tetragonal ZnCuS₂ (space group No. 115) was studied in RPA@r2SCAN (remark: doubtful: it includes the strain energy of another functional's geometry), where its alloy formation enthalpy from the F-43m parent compounds ZnS and CuS equals 78.89 meV per atom.